* orthorhombic PdSeS (Pca21, orthorhombic): SCAN (remark: doubtful: it includes the strain energy of another functional's geometry) formation energy -0.3 eV per atom
* Al3AsP2 (Cmc21): GFN1-xTB (tight binding) shear modulus (Hill average) 34.86 GPa, Young's modulus (Hill average) 89.56 GPa, highest zone-centre vibration of the computed cell 401.2 cm⁻¹, energy of mixing from AlP and AlAs in the P63mc structure -27.38 meV/atom
* ordered Sn0.75Ge0.25Te0.75S0.25Se, sheet: PBEsol mean distance to the nearest neighbour 2.660 Å, height between the outermost atoms 3.530 Å, mean distance from S to its 3 nearest neighbours 2.543 Å, mean distance from Te to its 3 nearest neighbours 2.915 Å
* rhombohedral ordered Mg0.5Zn0.5SnO3 (R3, rhombohedral), aluminum-for-tin substitution (site 2 of 2), 1 in 8: PBE lattice constant a 5.309 Å, lattice constant c 14.25 Å, mean distance from the doped site to its 6 nearest neighbours 1.963 Å, change in volume per atom -1.900 %
* orthorhombic ordered Ge0.5Si0.5O2 (Cmmm, orthorhombic), (010) surface, 9.2 Å film: PBE0@PBE electron affinity 4.6 eV
* CaMgC2N4 (C2/m), Sr substituting for Ca, 1 in 4: PBEsol lattice constant a 9.854 Å, lattice constant b 3.480 Å, lattice constant c 6.097 Å, mean distance from the doped site to its 6 nearest neighbours 2.513 Å, change in volume per atom 2.413 %
* monoclinic InGaAlN3 (P21, monoclinic), (001) surface, 4.9 Å film: r2SCAN calculated band gap 1.7 eV
* orthorhombic Pd5PtGe3 (Amm2, orthorhombic): PET-OMAD-S (machine-learned potential) formation energy -0.6 eV per atom
* monoclinic ZrSn2S6 (C2/m, monoclinic), sheet, 1 layer: rev-vdW-DF2 cleavage energy 0.3 J/m²
* NbFeB (P31m), neutral B vacancy (6-fold site), 27-atom cell: PBEsol density of states within about 0.4 eV of the Fermi level 0.530 states/eV per atom, spin polarisation near the Fermi level 6.76 %, largest spin moment on one atom 0.315 μB
* Mo2Se3Te (P3m1), N substituting for Se (site 3 of 3), under -1.5% of biaxial strain in the (0001) plane, 1 in 12: PET-OMat-S+D3(BJ) (machine-learned potential) substitution energy 1.4 eV
* cubic MnFe (Pm-3m, cubic), zinc-for-manganese substitution, 6.25% Zn: LDA spin polarisation near the Fermi level 46.69 %, net spin moment of the cell 42.1 μB, largest spin moment on one atom 1.561 μB
* cubic ordered K0.5Na0.5Ta0.5Nb0.5O3 (F-43m, cubic), molybdenum-for-niobium substitution, 1 in 4: PBEsol (remark: doubtful) net spin moment of the cell 0.051 μB, largest spin moment on one atom 0.035 μB
* Ag (Fm-3m): PW91 (remark: doubtful) density of states within about 0.4 eV of the Fermi level 0.267 states/eV per atom
* zinc-blende tin carbide, nitrogen-for-carbon substitution, 25% N: r2SCAN calculated gap between filled and empty levels 0.000 eV
* gallium antimonide, neutral antimony antisite on the gallium site, 32-atom cell, Ga-rich: PET-OMat-S (machine-learned potential) formation energy 1.8 eV
* Si2CGe (R3m), Ga substituting for Si (next to 4 C), 1 in 16: PBE density of states within about 0.4 eV of the Fermi level 0.151 states/eV per atom
* orthorhombic ordered SnS1.5Se0.5 (Pmc21, orthorhombic): PBE+D3(BJ) volume 23 Å³ per atom
* tetragonal RbMg2AsSe (I-4m2, tetragonal), neutral missing arsenic atom, under -1% of biaxial strain in the (001) plane (on the ordered crystal's own axes), 25-atom cell: PBE (remark: doubtful) net spin moment of the cell 0.000 μB, largest spin moment on one atom 0.000 μB
* trigonal Ru2IrCo (P3m1, trigonal), gold-for-ruthenium substitution (site 2 of 6), 16.7% Au: PBEsol density of states within about 0.4 eV of the Fermi level 1.123 states/eV per atom, spin polarisation near the Fermi level -1.69 %, net spin moment of the cell 4.623 μB, largest spin moment on one atom 1.734 μB
* CuAu-ordered In0.5Ga0.5Sb (P-4m2, tetragonal), neutral gallium antisite on the indium site, 32-atom cell, from the pure elements: LDA (remark: doubtful) formation energy -0.1 eV
* triclinic ordered Ti0.5Zr0.5Sn0.5Si0.5O4 (P-1, triclinic): rigid-ion Morse (force field) elastic Debye temperature 721.7 K
* NiAs-type palladium antimonide, (10-10) surface, 7.0 Å film: LDA mean distance to the nearest neighbour 2.650 Å, distance between the film's outermost nuclei 5.538 Å, shortest distance between two atoms 2.636 Å
* WMoS4 (Pmma), sheet, 1 layer: rev-vdW-DF2 electron affinity 4.1 eV